Calculated properties

[BEEF-vdW on rescaled rev-vdW-DF2 geometries] N-substituted TaSi2(10-12) (Si-terminated, one Si → N, site depth 0.4 Å), N relaxes off the site (remark: the same calculation in rev-vdW-DF2 missed its lab check on pure metals): ΔE_sub (N from NH3(g) − 3/2 H2(g), Si to Si(s)) = 0.99 eV, energy of the impurity at this site relative to the same kind of site 4.2 Å deep (negative means more stable here) = -2.22 eV
[RPBE] single Mo adatom on Co(0001) with Al in a quarter of its top layer (remark: not checked against measurements; a lower route may have been missed; the program warned about an electronic state; the added element's arrangement is assumed): minimum activation energy for surface diffusion by hopping = 1.084 eV
[r²SCAN] face-centered cubic rhodium, molybdenum at a substitutional site (MoRh) (remark: the same calculation in PBEsol missed its lab check): isotropic elastic dipole (positive for lattice expansion) = 2.7 eV
[ωB97M-V//ωB97X-D3(BJ)] B(AsH3) + Cl⁺ + 2e⁻ channel in the electron ionization of gas-phase BCl(AsH3) (remark: not checked against measurements; the neutral has a lower form): thermodynamic threshold energy at 0 K = 18.16 eV
[ωB97M-V/SMD//B3LYP-D4 with no outer waters] [Ga(H2PO4)(H2O)5]²⁺(aq), octahedral, singlet, ligand bound by 1 phosphoryl O, protonated at phosphoryl O ×2; ligand, in any protonation state: phosphate: intrinsic atomic orbital partial charge on gallium = 1.40 e, IAO fragment charge of the H2PO4 ligand = -0.54 e, mean IAO partial charge on the H₂O ligands = 0.23 e, IAO charge on the most positive H = 0.455 e
[r²SCAN-D4//ωB97X-D3(BJ)] gas-phase MoOCl4 fragmenting into MoCl4 and atomic oxygen (remark: not checked against measurements): bond dissociation energy at 0 K = 4.98 eV
[a collision-limit estimate on PBE0-D3(BJ)] gas-phase reaction ZnCl(acac) → Zn(acac) + Cl, acac: acetylacetonato (remark: not checked against measurements): common logarithm of an upper bound on the high-pressure-limit rate constant in s⁻¹ at 200 °C = -31.8, common logarithm of an upper bound on the high-pressure-limit rate constant in s⁻¹ at 300 °C = -23.3, common logarithm of an upper bound on the high-pressure-limit rate constant in s⁻¹ at 400 °C = -17.3
[r²SCAN] amorphous In-Ga oxide (In:Ga = 3:1), O atom (bonded to 2 In and 1 Ga; 1.77 Å from the defect) at interstitial H (charge -1; as a hydroxyl; nearest metals In at 2.6 Å, In at 2.8 Å, In at 2.8 Å, In at 2.9 Å and Ga at 3.0 Å) (remark: not checked against measurements; a learned potential made the glass; the structure isn't a minimum in HSE06; it may ionize in a larger cell; metals trap two of the electrons, and in HSE06 such forms are almost never as stable as charge +1; includes a lasting rearrangement of the glass; without the cell's charged background, about 0.2 eV higher per unit of positive charge; with the core hole its sign may differ): O 1s XPS binding energy shift (initial-state approximation) referenced to the mean of all O sites in the defect-free film = 0.27 eV, O 1s BE shift (initial state only, same atom, defective minus pristine) = -0.01 eV
[r²SCAN+rVV10] wurtzite AlN doped with Zn on 18.8% of cation sites and charge-compensated by vacancies on 6.25% of the N sites, stress-free, one quasi-random Al39Zn9N45 cell, uniform polarization reversal through the layered hexagonal structure: ½ΔP on switching, c-axis component = 116.7 μC/cm2, mean anion shift relative to the cation sublattice = 1.132 angstrom, path-averaged effective charge of an anion = -2.97 e
[scalar-relativistic ωB97M-V] fluorine–lanthanum neutral-atom pair in isolation, lowest electronic state found, head-on collision, by centre-of-mass energy (remark: not checked against measurements): distance of closest approach at 1000 eV = 0.4915 angstrom
[LAK on r²SCAN geometries] amorphous In-Ga-Zn oxide (In:Ga:Zn = 1:1:2), Zn atom (bonded to 4 O; 3.83 Å from the defect) at an O vacancy holding two H (charge 0; as two H on metals; the missing O was bonded to 1 In, 1 Ga and 2 Zn; nearest metals In at 1.9 Å, Zn at 2.4 Å, Zn at 2.4 Å, Ga at 2.7 Å and Zn at 3.4 Å) (remark: such values missed their lab check; a learned potential made the glass; includes a lasting rearrangement of the glass): ⁶⁷Zn NMR quadrupolar coupling parameter C_Q = -13.4 MHz
[r²SCAN-D4//ωB97X-D3(BJ)] gas-phase dissociative ionization e⁻ + GeH2(vinyl) → GeH(vinyl)⁺ (rearranged) + H + 2 e⁻ (remark: not checked against measurements): thermodynamic threshold energy at 0 K = 9.70 eV
[RPBE//r²SCAN+rVV10] clean Ta(110) surface, etch step HF(g) → F (on 3 Ta) + H (on 3 Ta) (HF breaking its H-F bond), 1.23 nm² cell (remark: not checked against measurements): E_ads before reaction (negative = bound) = -0.04 eV, energy of the product relative to the separated reactants = -2.36 eV
[r²SCAN+rVV10] Cu(111) with an adatom, added Cu atom (originally bonded to 3 Cu) carrying 1 acac, 1.37 nm² cell: Bader partial charge on the copper atom = 0.48 e, total Bader charge of the ligands = -0.68 e, distance the Cu atom is displaced outwards = 0.01 angstrom, shortest Cu–surface bond length = 2.37 angstrom, number of bonds anchoring the copper atom to the surface that remain = 3
[ωB97X-V] gaseous MoH(BH2O)Cl3: permanent dipole moment = 3.64 D
[r²SCAN+rVV10//rev-vdW-DF2] CH3-precovered (6.8 nm⁻²), Al-terminated θ-CuAl2(001) with adsorbed Al(CH3)2Cl, 1.46 nm² cell (remark: the same calculation in rev-vdW-DF2 missed its lab check on clean surfaces; the surface itself rearranges; it binds differently on the clean surface): ΔE_ads relative to the clean surface (positive = weaker adsorption) = 0.83 eV
[DD-PBE0] Cl_O in amorphous In-Ga-Zn-O (In:Ga:Zn = 3:1:1), at an O site originally bonded to In at 2.06 Å, In at 2.06 Å, In at 2.17 Å (remark: a learned potential made the glass; not checked against measurements; one site in one model): ΔE_rxn of O vacancy filling (½Cl2 reference, charge 0 → +1, EF = EC, negative when favored) = -1.31 eV, ΔE_rxn of O vacancy filling (½Cl2 reference, charge +2 → +1, EF = EC, negative when favored) = -2.53 eV
[ωB97M-V//ωB97X-D3(BJ)] gaseous GaMe(OH2), name: aqua(methyl)gallium: Ga(4s) character of the hole left by vertical ionisation = 31 %, C(2p) character of the hole left by vertical ionisation = 31 %, Ga(4p) character of the hole left by vertical ionisation = 25 %, C(2s) character of the hole left by vertical ionisation = 4 %, ionized-orbital character not attributable to occupied free-atom shells (vertical ionization) = 5 %, root-mean-square radius of the orbital emptied on vertical ionisation = 1.9 angstrom
[r²SCAN+rVV10] CoCp2 adsorbed on bare Ti(0001), coverage 0.84 per nm², intact (remark: partly dissociated, with a bond stretched by over 18%; may include a change of the slab's magnetic state; the slab's magnetism is unchecked; the slab's magnetism is probably much exaggerated): adsorbate-induced work function change = -0.74 eV, unsigned net spin moment of the adsorbate by Hirshfeld population analysis = 0.34 μ_B
[LC-ωPBE-D3(BJ)/SMD//B3LYP-D4 with no outer waters] reaction [Al(C2H3O2)(H2O)5]²⁺ + C2H3O2⁻ ⇌ [Al(C2H3O2)2(H2O)4]⁺ + H2O in aqueous solution, ligand, in any protonation state: acetate (remark: the same calculation in ωB97M-V/SMD missed its lab check; the method's mean absolute error on like measurements is 8.8 log units): log K for binding at 25 °C = 10.6
[r²SCAN] amorphous In-Zn-O with In:Zn = 1:3, H atom (neighbours Zn at 1.78 Å (which has 3 O), In at 1.90 Å (4 O); nearest O at 2.74 and 2.75 Å) at an O vacancy holding one H (charge +1; as H on metal; the missing O was bonded to 1 In and 3 Zn; nearest metals In at 1.9 Å, Zn at 2.0 Å, Zn at 2.0 Å, Zn at 2.3 Å and Zn at 3.4 Å) (remark: such values missed their lab check, which had only other elements; a learned potential made the glass; includes a lasting rearrangement of the glass): ²H quadrupole coupling constant C_Q = 0.057 MHz, quadrupole asymmetry parameter η = 0.20
[a mean-field microkinetic model on optB88-vdW//rev-vdW-DF2 (worse than guessing on published processes)] thermal ALD, film: WSi2, starting surface: tetragonal WSi2(112), Si-terminated, pulse sequence: WBr5, Si3H8, doses: 10 Pa for 2 s then 100 Pa for 10 s, with 5 s purges (remark: this model missed its lab check; growth from the precursor alone may be false; some by-products' volatility is assumed; saturation is unsure, as dense layers rebuild the surface; no growth of WSi2; that may be false, as this functional puts deposition too far uphill): net number of Si atoms deposited per unit area per cycle at 100 °C = 0.00 atoms/nm², net number of W atoms deposited per unit area per cycle at 100 °C = 0.00 atoms/nm²
[ωB97M-V//ωB97X-D3(BJ)] the gas-phase dissociative electron attachment e⁻ + Sb(NMe2) → Sb⁻ + NMe2 (remark: not checked against measurements; a ground state's spin is unsure): thermodynamic threshold energy at 0 K = 0.81 eV
[HSE06] sinoite (disilicon dinitride oxide), hydrogen–vacancy defect pair (H(i)–V(O)), charge -2, spin 1/2, about C1 symmetry, nucleus: O with 2 Si at 1.62 to 1.64 Å, 3.73 Å from the atom with the most spin: oxygen-17 hyperfine interaction tensor eigenvalue closest to zero = -5.21 MHz, intermediate-magnitude principal value of the ¹⁷O hyperfine tensor = -5.25 MHz, ¹⁷O HFC principal value Aii (greatest in magnitude) = -11.8 MHz, core spin-polarisation contribution to A_iso(¹⁷O) = 1.56 MHz